DFT results

CuCr2S2Te2 in Cm by DFT-LDA => electronic density of states near the Fermi level (within about 0.4 eV) 0.408 states/eV per atom, spin polarization near the Fermi level 29.24 %, highest spin magnetic moment among all atomic sites 2.532 μ_B
Hf2TiO6 in Immm by DFT (PBEsol) => cell volume per atom 10 Å3/atom
Sc5YN6 in P2/m by HSE06 hybrid DFT => calculated smallest valence-to-conduction band gap at the same k-point 0.888 eV
scandium niobate in Cmmm, +1.5% strain along the [100] axis, no transverse cell relaxation by MACE-MPA-0 (machine-learned potential) => lowest optical phonon frequency at Γ (imaginary shown as negative) -138.6 cm-1
Al3P2As in Cc by DFT (PBE) => calculated density 2.770 g/cm³, ⟨dNN⟩ 2.401 Å, length of lattice vector a 6.838 Å, cell length b 11.85 Å, lattice constant c 6.837 Å, lattice parameter β (conventional cell) 109.4 degrees
ordered W0.5Mo0.5 in Ama2, ε_biax = +2.4% in the (010) plane by PET-OMAD-S (machine-learned potential) => cell volume per atom 16 Å3/atom
arsenic pentafluoride in I4/m, P = 1.5 GPa by PBE+D3(BJ) => length of lattice vector a 6.246 Å, lattice constant c 3.844 Å, calculated density 3.763 g/cm³, ⟨dNN⟩ 1.758 Å, shortest F–X distance (X in the first shell) 1.726 Å, distance from fluorine to the furthest atom in its first coordination sphere 1.922 Å
LaYAl2O6 in Imm2 by DFT (PBE) => calculated E_gap 4.2 eV